DFT results

At the DFT (r2SCAN) level, Au$_{7}$Cu$_{2}$ in No. 189 shows a n(Cu 3d) per atom summed over filled states of 9.8, a Cu 3d-band center vs. E$_{F}$ (occupied states) of -2.28 eV, a n(Au 5d) per atom summed over filled states of 9.8 and an Au 5d-band center vs. E$_{F}$ (occupied states) of -4.42 eV.
At the r2SCAN+U level, cubic Mn$_{7}$SrO$_{12}$ shows an imaginary dielectric function ε$_{2}$ (interband only) at 3 eV of 1.9 and an imaginary dielectric function ε$_{2}$ (interband only) at 5 eV of 6.7.
According to r2SCAN+rVV10, VTi$_{2}$Na$_{3}$Te$_{6}$ in No. 12 has a total magnetic moment per atom of 0.33 μB per atom.
At the DFT (r2SCAN) level, Ti$_{3}$BBi in No. 194 shows a reflectivity at 450 nm of 46 %, a reflectivity at 550 nm of 41 %, a reflectivity at 633 nm of 49 % and a reflectivity at 650 nm of 50 %.
According to DFT (r2SCAN), GaPt$_{2}$Y in No. 194 has a C$_{11}$ of 211 GPa, a C$_{12}$ of 139 GPa, a C$_{13}$ of 95.0 GPa, a C$_{33}$ of 197 GPa and a C$_{44}$ of 54.1 GPa.
According to r2SCAN+rVV10, SnMnBaSe$_{4}$ in No. 43 has a calculated minimum direct band gap of 1.83 eV and a calculated electronic band gap E$_{g}$ with SOC included of 1.77 eV.
At the DFT (r2SCAN) level, AlPdIrZr in No. 216 shows an imaginary dielectric function ε$_{2}$ (interband only) at 0.5 eV of 52, an imaginary dielectric function ε$_{2}$ (interband only) at 0.75 eV of 54, an imaginary dielectric function ε$_{2}$ (interband only) at 1 eV of 34, an imaginary dielectric function ε$_{2}$ (interband only) at 1.25 eV of 13, an imaginary dielectric function ε$_{2}$ (interband only) at 1.5 eV of 13 and an imaginary dielectric function ε$_{2}$ (interband only) at 2 eV of 10.
At the DFT (r2SCAN) level, SnGaF$_{4}$ in No. 12 shows a m$_{e}$* along b of 0.82 m0, an effective mass of electrons at an angle of 16° to the crystallographic a axis of 0.93 m0 and an effective electron mass at 16° to the ab-plane normal of 1.2 m0.
According to r2SCAN+U+rVV10, CrScKBr$_{6}$ in No. 15 has a site-resolved magnetic moment (Cr) of 3.57 μB.
According to DFT (r2SCAN), CaNi2SiP in I4mm has a DOS at E$_{F}$ of 0.57 per eV per atom.
At the DFT (r2SCAN) level, Sr4AgAuN2 in Amm2 shows an average Bader volume of Sr of 19.9 Å3, an average Bader volume of Ag of 32.8 Å3, an average Bader volume of Au of 35.6 Å3 and an average Bader volume of N of 21.3 Å3.
According to DFT (r2SCAN), RhVHf$_{2}$ in No. 123 has an absolute local spin moment on V including SOC of 2.13 μB.
At the hybrid DFT (HSE06) level, Nb$_{2}$UCsO$_{8}$ in No. 164 shows a calculated minimum direct band gap of 3.76 eV.
According to DFT (r2SCAN), Zn$_{2}$MgSc in No. 225 has an imaginary dielectric function ε$_{2}$ (interband only) at 3 eV of 20 and an imaginary dielectric function ε$_{2}$ (interband only) at 5 eV of 7.2.
According to DFT (r2SCAN), AlRhRuSc in No. 47 has a G-modulus of 86.4 GPa, a tensile modulus of 223 GPa, a Poisson's ratio (μ) of 0.29, a calculated density of 7.78 g/cc, a hydrostatic bulk modulus of 180 GPa and a universal elastic anisotropy index of 0.16.
According to r2SCAN+rVV10, NpAg$_{2}$I$_{8}$ in No. 12 has a mean Bader effective charge Q$_{B}$ of Ag of 0.30 e, a mean Bader effective charge Q$_{B}$ of Np of 1.88 e and a mean Bader effective charge Q$_{B}$ of I of -0.31 e.
According to DFT (r2SCAN), Ag$_{2}$CaSr$_{2}$ in No. 127 has a volume per atom of 32.8 Å3/atom.
At the r2SCAN+rVV10 level, Sr4BiAsI2 in P2/m shows a m$_{e}$* along b of 0.38 m0, a m$_{e}$* at 3° from [101] of 0.40 m0 and a m$_{e}$* at 3° from [10$\bar{1}$] of 0.46 m0.
According to r2SCAN+rVV10, C22H18O8Zn in C2 has an electron effective mass m$_{n}$* (density of states) of 7.8 m0, an effective density of states at the conduction band edge at 300 K of 5.4e+20 cm⁻³, a spacing of the two lowest CBs of 0.01 eV, a hole mass of 4.2 m0, a hole density-of-states effective mass of 11 m0 and a N$_{v}$ at 300 K of 9e+20 cm⁻³.
According to DFT (r2SCAN), alumina trihydrate in No. 19 has a n(Al 3p) per atom summed over filled states of 0.7, an occupied Al 3p band center relative to the valence band maximum of -3.78 eV, a n(O 2p) per atom summed over filled states of 5.1, an occupied O 2p band center relative to the valence band maximum of -2.73 eV, a n(H 1s) per atom summed over filled states of 0.3 and an occupied H 1s band center relative to the valence band maximum of -5.33 eV.
According to r2SCAN+rVV10, C$_{18}$H$_{13}$BrO$_{2}$S in No. 4 has a n(C 2p) per atom summed over filled states of 2.8, an occupied C 2p band center relative to the valence band maximum of -5.09 eV, a n(H 1s) per atom summed over filled states of 0.7, an occupied H 1s band center relative to the valence band maximum of -6.04 eV, a n(O 2p) per atom summed over filled states of 4.4 and an occupied O 2p band center relative to the valence band maximum of -3.92 eV.
According to DFT (r2SCAN), InIr$_{2}$B in No. 44 has a N_5d(E$_{F}$) of Ir in states/(eV·Ir atom) of 0.48, a N_5s(E$_{F}$) of In in states/(eV·In atom) of 0.022, a N_5p(E$_{F}$) of In in states/(eV·In atom) of 0.11 and a N_2p(E$_{F}$) of B in states/(eV·B atom) of 0.12.
According to DFT (r2SCAN), ZnSc6Se5 in C2/m has a hyperbolic window width of 0.00 eV and an avg. Im ε$_{inter}$ for λ from 800 to 2500 nm of 17.
At the r2SCAN+U level, CoAg$_{5}$F$_{8}$ in No. 82 shows a formation energy per atom of -1.43 eV/atom.